Computed values

Crystal & Symmetry & Functional & ΔH$_{f}$ [eV/atom] \\
\hline
YCoSi2 & Cmcm & r2SCAN & -0.75 \\
CuAlSn$_{2}$P$_{4}$ & I$\bar{4}$ & HSE06 & -0.27 \\